Ga2Al2Te3Se3 [Cm] by rVV10 → first-shell ⟨d⟩ at the Se site 2.596 Å
monoclinic Sr2ThLi2Se5 (strontium thorium lithium selenide) [C2/m] by DFT-r2SCAN → first-shell ⟨d⟩ at the Se site 2.996 Å
monoclinic tungsten triselenide [P2_1/c] by DFT-PBEsol → first-shell ⟨d⟩ at the Se site 2.467 Å
monoclinic Bi2Se5 (bismuth selenide) [C2/m] by rVV10 → first-shell ⟨d⟩ at the Se site 2.976 Å
monoclinic BaSe3Si [C2/m] by DFT-r2SCAN → first-shell ⟨d⟩ at the Se site 2.270 Å
monoclinic Mn2SnSe4 (manganese tin selenide) [P2/m] by DFT-r2SCAN → first-shell ⟨d⟩ at the Se site 2.717 Å
monoclinic MgWSe4 (magnesium tungsten selenide) [C2/c] by r2SCAN+rVV10 → first-shell ⟨d⟩ at the Se site 2.508 Å
monoclinic MgCd2BeSe4 (magnesium cadmium beryllium selenide) [Pm] by DFT-r2SCAN → first-shell ⟨d⟩ at the Se site 2.498 Å
monoclinic Li2Se3Si [Cc] by DFT-r2SCAN → first-shell ⟨d⟩ at the Se site 2.292 Å
monoclinic Na2Se5 (sodium selenide) [C2/m] by DFT-r2SCAN → first-shell ⟨d⟩ at the Se site 2.901 Å
monoclinic CsI2RbSe6 [Pm] by DFT-HSE06 → first-shell ⟨d⟩ at the Se site 2.237 Å
monoclinic AsSe2 [P2_1] by r2SCAN+D3(BJ) → first-shell ⟨d⟩ at the Se site 2.397 Å
orthorhombic HfTiSe4 (hafnium titanium selenide) [Pmn2_1] by DFT-r2SCAN (remark: doubtful: the result may have an error that comes from the set-up or the analysis) → first-shell ⟨d⟩ at the Se site 2.576 Å
monoclinic ZnMoSe4 (zinc molybdenum selenide) [P2/c] by DFT-PBEsol → first-shell ⟨d⟩ at the Se site 2.499 Å
Sr2GeSe4 [P21/m] by DFT-r2SCAN → first-shell ⟨d⟩ at the Se site 2.348 Å
monoclinic RbKSe6 (rubidium potassium selenide) [C2/m] by DFT-r2SCAN → first-shell ⟨d⟩ at the Se site 2.241 Å
monoclinic MgBe2Se3 (magnesium beryllium selenide) [Cc] by DFT-r2SCAN → first-shell ⟨d⟩ at the Se site 2.295 Å
Ba3MoSe6 [C2/m] by DFT-PBEsol → first-shell ⟨d⟩ at the Se site 2.522 Å
Ga2Se3 [Cc], on the lattice of Ga2S3 by DFT-r2SCAN → first-shell ⟨d⟩ at the Se site 2.375 Å
BiSb3Se6 [Pm] by rVV10 → first-shell ⟨d⟩ at the Se site 2.974 Å
monoclinic LiSe8 (lithium selenide) [C2/m] by rVV10 → first-shell ⟨d⟩ at the Se site 2.235 Å